Simulation summary

ZrCu2Na2O4 (space group C2/m, #12); rev-vdW-DF2 (remark: doubtful: it includes the strain energy of another functional's geometry); formation enthalpy -1.9 eV atom⁻¹
Na2AuBi (space group Cmcm); optB86b-vdW (remark: doubtful: it includes the strain energy of another functional's geometry); formation enthalpy -0.4 eV atom⁻¹